Crystal & Space group & Case & Functional & Remark & Result \\
\hline
indium zinc oxide (amorphous, 1 In per 3 Zn) & - & O atom (neighbours Zn at 1.91 Å (which has 4 O), Zn at 1.93 Å (4 O), Zn at 1.93 Å (4 O), Zn at 2.46 Å (5 O); 3.02 Å from the defect) at interstitial H (charge -1; as H on metal; nearest metals Zn at 1.6 Å, Zn at 1.7 Å, Zn at 2.8 Å, Zn at 3.1 Å and Zn at 3.2 Å) & r²SCAN & such values missed their lab check; a learned potential made the glass; usually not the lowest form at this charge; includes a lasting rearrangement of the glass & quadrupole coupling C_Q of ¹⁷O 1.98 MHz; field-gradient asymmetry η 0.82 \\
alpha-Al2O3 & R-3c & hafnium–vacancy complex (Hf_Al–v_Al), charge +2, spin 2, about C1 symmetry, nucleus: O with 3 Al at 1.84 to 2.01 Å, 3.07 Å from the atom with the most spin & HSE & the ground state is unsure & net p spin on the atom (in its PAW sphere) 0.592 electrons \\
H adatom on the Ir(111) surface with an initial N areal density of 3.7 nm⁻² & - & surface cell area 1.61 nm² & rev-vdW-DF2 & this method missed its lab check on clean surfaces; the clean surface's cell may differ in width & change in adsorption energy from the clean surface (positive if weaker) 0.02 eV \\
gallium zinc oxide (amorphous, 5 Ga per 1 Zn) & - & O atom (bonded to 3 Ga; 2.64 Å from the defect) at an O vacancy holding one H (charge +1; as H on metal; the missing O was bonded to 3 Ga; nearest metals Ga at 1.7 Å, Ga at 1.8 Å, Ga at 2.6 Å, Ga at 3.3 Å and Ga at 3.4 Å) & HSE06 on r2SCAN geometries & such values missed their lab check; a learned potential made the glass; includes a lasting rearrangement of the glass & quadrupole coupling C_Q of ¹⁷O 3.02 MHz \\
atomic N adsorbed on Ru(0001) precovered with 2.5 acac per nm² & - & 1.59 nm² cell, acac: acetylacetonate & rev-vdW-DF2 & - & net Bader charge on the adsorbate -0.88 e; work function change on adsorption -0.10 eV; highest harmonic wavenumber of the adsorbate 577 cm-1 \\
zinc-blende CdTe & F-43m & Ti on Cd's site, net spin 1 μB at charge +1 and 2 μB at charge 0 & DD-r2SCAN & such values missed their lab check & relaxation energy (charge +1, from the geometry of charge 0) 0.26 eV; Huang Rhys factor (charge +1, from the geometry of charge 0) 18; effective phonon energy (charge +1, along the +1/0 configuration coordinate) 14 meV; relaxation energy (charge 0, from the geometry of charge +1) 0.26 eV; Huang Rhys factor (charge 0, from the geometry of charge +1) 18; effective phonon energy (charge 0, along the +1/0 configuration coordinate) 14 meV \\
wurtzite AlN & P63mc & S on N's site next to Zn on Al's site, in its lowest form at each charge & DD-r2SCAN & not checked against measurements & relaxation volume (charge 0) 14.8 Å³; slope of the formation energy with tensile biaxial strain in the (001) plane (charge 0) -292 meV/%; slope of the formation energy with tensile strain under uniaxial stress along [100] (charge 0, minimum over orientations) -113 meV/%; slope of the formation energy with tensile strain under uniaxial stress along [100] (charge 0, maximum over orientations) -100 meV/% \\
monoclinic Ga2O3 & - & iron–indium complex (Fe_Ga–In_Ga), charge +1, spin 2, on the Ga site with 6 O at a mean 2.00 Å and the Ga site with 6 O at a mean 2.00 Å, about C1 symmetry, nucleus: In with 6 O at 2.06 to 2.21 Å, part of the defect, 3.12 Å from the atom with the most spin & r2SCAN on HSE06 geometries & the ground state is unsure & quadrupole coupling eQVzz/h of ¹¹⁵In 158 MHz; net spin on the atom (in its Voronoi cell) 0.005 electrons \\
CdTe (F-43m) with Br replacing 1.56% of the Te atoms (2.3×10²⁰ cm⁻³) & - & non-SOC calculation, ordered array of charge-neutral dopants, undoped r2SCAN+rVV10 cell parameters & TASK on r2SCAN geometries & the same calculation in HSE06 missed its lab check & theoretical change in the band gap on doping (between the host-like band edges) -0.041 eV \\
PF3 overlayer on Rh(100) & - & surface cell area 1.16 nm² & RPBE//rev-vdW-DF2 & - & mean adsorption energy per adsorbate (negative if bound) (0.9 per nm²) -1.27 eV; mean adsorption energy per adsorbate (negative if bound) (1.7 per nm²) -1.25 eV; mean adsorption energy per adsorbate (negative if bound) (2.6 per nm²) -1.25 eV; mean adsorption energy per adsorbate (negative if bound) (3.4 per nm²) -1.24 eV; mean adsorption energy per adsorbate (negative if bound) (4.3 per nm²) -1.16 eV; mean adsorption energy per adsorbate (negative if bound) (5.2 per nm²) -0.91 eV \\
HfSiO4 & I41/amd & N on O's site next to N on O's site, charge +1, spin 1/2, about C1 symmetry, nucleus: Hf with 6 O at 2.04 to 2.40 Å and 2 N at 2.14 to 2.25 Å, 2.14 Å from the atom with the most spin & r2SCAN on HSE06 geometries & a lower, rearranged state exists & net spin on the atom (in its Voronoi cell) 0.006 electrons \\
gaseous ZnH(NEtMe) & - & name: (ethylmethylamido)hydridozinc & binary-encounter-Bethe (BEB) theory on G0W0 levels//ωB97X-D3(BJ) & not checked against measurements & electron-impact ionization rate coefficient (Maxwellian electrons, kT = 2 eV) 5.4e-16 m³/s; electron-impact ionization rate coefficient (Maxwellian electrons, kT = 3 eV) 3.5e-15 m³/s; electron-impact ionization rate coefficient (Maxwellian electrons, kT = 5 eV) 2e-14 m³/s; electron-impact ionization rate coefficient (Maxwellian electrons, kT = 10 eV) 1e-13 m³/s \\
non-crystalline Y2Si2O7 & - & reaction Si-O + NH3 → Si-NH2 + H-O of one molecule with one Si-O bond, attack on Si bonded to 4 O, cleaving one typical 1.67 Å bond to O that bridges 2 Si at 123° & PBE0-D3(BJ) on r2SCAN+rVV10 geometries & barely checked against measurements; a learned potential made the glass; other bonds change too; probably about 0.2 eV too low, to judge by coupled cluster on molecules; the search is unsure in glasses with a metal; includes the molecule's move from another atom, where it may react more easily & activation barrier (from the molecule's lowest state beside the bond) 0.62 eV \\
the transition state for diffusion of O into the Ti(0001) surface & - & 1.9 O atoms/nm², between its most stable site up to 2.15 Å deep and that 2.15 to 4.3 Å deep & rev-vdW-DF2 & magnetic, but relaxed without spin & vibrational frequency of O in the fixed host (lower of two modes across the path) 405 cm⁻¹; vibrational frequency of O in the fixed host (higher of two modes across the path) 549 cm⁻¹ \\
α-cristobalite SiO2(101) with 4.9 single silanols per nm² & - & band of the antisymmetric Hf-O stretch of OH bonded to Hf (mixed with the bend of OH bonded to Hf; one mode per cell) at the reacting site before the step O-Hf(C5H5)(OH)2* + H2O → O-Hf(OH)3* + CpH (earlier: HfCp(NMe2)3 binds at O-H and loses NMe2 as HNMe2, then H2O replaces the grafted group's NMe2 with OH, releasing HNMe2 (twice)), 1.6 nm² cell & rev-vdW-DF2 & such values missed their lab check in r2SCAN+rVV10 & harmonic wavenumber 565 cm-1 \\
amorphous In-Ga-Zn oxide (In:Ga:Zn = 1:3:2) & - & O atom (neighbours Ga at 1.83 Å (which has 4 O), Zn at 2.03 Å (4 O), Zn at 2.06 Å (4 O), In at 2.30 Å (6 O)), defect-free, quenched sample 5, 1 eV broadening, energy scale calibrated to ZnO's measured peak & r2SCAN with a full core hole & such values missed their lab check; a learned potential made the glass & onset of the O K-edge absorption (where the cross-section reaches 0.25 Mb) 532.52 eV; centroid of the O K-edge absorption (over 528 to 548 eV) 538.32 eV; peak energy of the O K-edge absorption (1st of 3 peaks) 535.0 eV; peak energy of the O K-edge absorption (2nd of 3 peaks) 539.5 eV; peak energy of the O K-edge absorption (3rd of 3 peaks) 544.7 eV \\